When an isolated 0.59 nm thick (001) slab of tantalum arsenide TaAs [I41md, #109] (asymmetric slab of 4 atomic layers, ordered H adlayer (8.4 atoms/nm²) on the Ta-terminated top surface, 300 K, transport along the higher-conductivity in-plane <100> direction) is calculated with r2SCAN (remark: not checked against measurements; magnetic here, unlike the bulk, perhaps spuriously; functionals differ widely on its moments), the width-normalized ballistic conductance at ΔE_F = -0.2 eV is 3.53 G₀/nm, the width-normalized ballistic conductance at ΔE_F = -0.1 eV is 3.08 G₀/nm, the width-normalized ballistic conductance at ΔE_F = +0.1 eV is 2.89 G₀/nm and the width-normalized ballistic conductance at ΔE_F = +0.2 eV is 3.38 G₀/nm.
We ran TASK on r²SCAN geometries on 4H-SiC (P63mc) with Bi on 0.781% of the C sites (3.8×10²⁰ cm⁻³) (periodic array of neutral dopants, site beside 4 Si (hexagonal), at the undoped r2SCAN lattice, site symmetry 3m, no spin-orbit coupling) (remark: not checked against measurements; another form is close in energy, and other methods may prefer it; its carriers are neither clearly free nor bound) and found that its computed centroid of the lowest minority-spin in-gap impurity band above the VBM is 0.22 eV, its computed onset of the lowest minority-spin impurity band in the gap relative to E_VBM is 0.11 eV, its computed maximum energy of the lowest minority-spin defect band in the gap above the valence band edge is 0.66 eV, its occupation of the lowest in-gap minority-spin impurity band is 100 %, its localization on Bi of the lowest minority-spin impurity band in the gap is 27 % and its fraction of the lowest minority-spin in-gap impurity band localized on the neighbors of Bi is 13 %.
We ran transition-state theory on rev-vdW-DF2 with r²SCAN+rVV10's prefactor on a single Pt adatom on the uncovered wurtzite ZnO(10-10) surface (remark: the same calculation in r2SCAN+rVV10 missed its lab check on barriers; the adatom is metastable, as it's lower once it enters or rearranges the surface) and found that its adatom hop rate per path along the second-easiest diffusion direction at 25 °C is 2.4e-10 s⁻¹, its adatom hop rate per path along the second-easiest diffusion direction at 100 °C is 6.3e-06 s⁻¹, its adatom hop rate per path along the second-easiest diffusion direction at 250 °C is 0.69 s⁻¹ and its adatom hop rate per path along the second-easiest diffusion direction at 400 °C is 430 s⁻¹.
We ran r2SCAN on the Cl–vacancy complex in Au [Fm-3m, #225] (remark: not checked against measurements; the small cell strains the interstitial, raising its energy) and found that its base-10 logarithm of the number of vacancies per host atom needed to bind half of the chlorine atoms at 100 °C is -33.5, its base-10 logarithm of the number of vacancies per host atom needed to bind half of the chlorine atoms at 400 °C is -18.8 and its base-10 logarithm of the number of vacancies per host atom needed to bind half of the chlorine atoms at 800 °C is -11.9.
When an O atom (neighbours Zn at 1.97 Å (which has 4 O), In at 2.09 Å (5 O), In at 2.16 Å (4 O), In at 2.39 Å (6 O); 3.8 Å from the defect) at an O vacancy (charge +1; the missing O was bonded to 2 In, 1 Ga and 1 Zn; nearest metals Ga at 2.2 Å, Zn at 2.2 Å, In at 2.4 Å, In at 2.7 Å and In at 3.2 Å) in amorphous In-Ga-Zn oxide (In:Ga:Zn = 2:1:1) is calculated with r2SCAN (remark: not checked against measurements; a learned potential made the glass; this form is never the stable one in HSE06), the Fermi contact coupling A_iso of ¹⁷O is -103 MHz, the ¹⁷O hyperfine tensor eigenvalue closest to zero is -81.0 MHz, the oxygen-17 principal hyperfine parameter A of intermediate magnitude is -82.0 MHz and the largest-magnitude principal value of the ¹⁷O hyperfine tensor is -145 MHz.
When an ordered monolayer of the thiol C8H18S (R-SH → RS* + ½ H2, R = octyl) on bare tetragonal W2N(001), of the β-Mo2N type (3.64 molecules per nm², 2 per cell) is calculated with rev-vdW-DF2 (remark: this kind of calculation missed its lab check), the ML thickness (top atom of uncoated substrate to top atom of film, leaving out H) is 8.4 Å.
When the gas-phase reaction Ti(N(CH3)2)4 + SiH3NHSiH3 → Ti(N(SiH3)2)(N(CH3)2)3 + HN(CH3)2 (second reactant: a molecular model of an imide bridge; surface modeled: silicon nitride) is calculated with ωB97M-V//ωB97X-D3(BJ) (remark: not checked against measurements), the ΔH_rxn at 298 K is -27.8 kJ/mol, the reaction free energy ΔG at 100 °C and 1 bar is -24.2 kJ/mol, the reaction free energy ΔG at 200 °C and 1 bar is -23.8 kJ/mol, the reaction free energy ΔG at 300 °C and 1 bar is -23.5 kJ/mol and the reaction free energy ΔG at 400 °C and 1 bar is -23.3 kJ/mol.
We ran HSE06 on polar orthorhombic Hf0.5Zr0.5O2 (space group Pca2_1) with 6.25% of the cations replaced by Al and 3.12% of the anions replaced by H (fully relaxed (zero stress), one Hf15Zr15Al2O62H2 SQS realization, single ferroelectric domain, Voigt axes 1 ∥ long lattice vector and 3 ∥ P counted from fluorite) (remark: not checked against measurements) and found that its C11 is 326 GPa, its C22 is 396 GPa, its C33 is 396 GPa, its C23 is 132 GPa, its C13 is 96 GPa and its C12 is 126 GPa.
We ran HSE06 on r²SCAN+rVV10 geometries on the 6-cation-layer CeO2(100) slab (fluorite, Fm-3m) in vacuum (under -2% biaxial strain, clean surfaces) (remark: not checked against measurements) and found that its surface energy per unit area (mean of both faces, relative to the equally strained crystal) is 1.5 J m-2, its energy relative to the bulk cubic (fluorite, Fm-3m) phase without strain is 472.3 meV per cation, its energy of the equally strained crystal that it was cut from relative to the bulk cubic (fluorite, Fm-3m) phase without strain is 20.7 meV per cation and its size of the vacuum-level shift from one face to the other is 0.00 eV.
We ran HSE06 ΔSCF on r²SCAN+rVV10 geometries on a Si atom (in C2H8NSi; bonded to 2 H and N, and to N of the surface) of reacted SiH3(NMe2) (split into C2H8NSi (on N and Si) and H (on Si)) on β-Si3N4 (0001) surface without adsorbates (coverage = 0.67/nm2) (remark: its lab check passed, but had no case like this; the surface is metastable, as it has a lower form; other products may be lower) and found that its E_B(Si 2p3/2) (adsorbate-free surface E_vac = 0, calibrated to one experimental line) is 107.48 eV and its Si 2p3/2 BE shift from the substrate signal is 0.67 eV.
We ran r²SCAN+rVV10 on the reaction Zn-O + HCl → Zn-Cl + H-O of one molecule with one Zn-O bond in Zn2SiO4 glass (at one 1.92 Å bond picked for a low transition state and for a low product, with the attacked Zn bonded to 4 O, and the leaving O to 1 Si and 2 Zn at angles of 94° and 153° to the bond, before the molecule comes) (remark: a learned potential made the glass) and found that its Bader effective charge of the Zn being attacked is 1.35 e and its partial charge (Bader) on the leaving O is -1.49 e.
When the first intermediate in the aqueous cleavage of the Si-Si bond of Si(SiH3)2(OH)-SiH3 (a cluster model of silicon) by NH3 (3 further explicit waters, etchant at 1 mol/L, associative path; at this point: adduct) is calculated with ωB97M-V/SMD//B3LYP-D4, the Wiberg bond index (WBI) for the Si-Si bond to the departing group is 0.83, the intrinsic atomic orbital (IAO) charge on the Si center is 0.61 e, the IAO charge on the leaving Si is 0.20 e and the WBI of the newly formed Si–N bond is 0.27.